DD-PBE0 on HSE06 geometries predicts that a missing Y atom (VY) in cubic yttria (space group Ia-3) (charge +2, spin 3/2, on the Y site with 6 O at a mean 2.28 Å, about C2 symmetry, nucleus: Y with 6 O at 2.20 to 2.40 Å, 2.4 Å from the atom with the most spin, mean of 2 alike) (remark: the state is in doubt; the ground state is unsure; the isotropic part lacks core polarization) has an isotropic hyperfine constant a of yttrium-89 of 1.16 MHz and a ⁸⁹Y uniaxial hyperfine constant (A∥ − a_iso)/2 of -0.21 MHz. r²SCAN on HSE06 geometries predicts that the Y interstitial (Y_i) in silicon (charge +2, spin 1/2, about C3v symmetry, nucleus: Y with 10 Si at 2.55 to 2.87 Å, part of the defect and with the most spin) (remark: hardly checked against measurements for such a metal; the orbital term is left out, and may be large; the isotropic part lacks core polarization) has an isotropic hyperfine constant a of yttrium-89 of -1.52 MHz and a ⁸⁹Y uniaxial hyperfine constant (A∥ − a_iso)/2 of -1.45 MHz.